cubic ordered In0.25Al0.75As (space group P-43m, cubic), S_As, an ordered alloy; HSE06; nearest-neighbour S–Al distance, charge state -1 2.28 Å; Δr(S) from the lattice site, q = -1 0.61 Å